Q: What does r²SCAN give for In2Al2GaBP6 (Cm, No. 8) (remark: doubtful: the cell and its end members may not have kept one structure)?
A: The mixing enthalpy with respect to Cm GaAl4BP6 and Cm GaIn4BP6 is -5.871 meV per atom.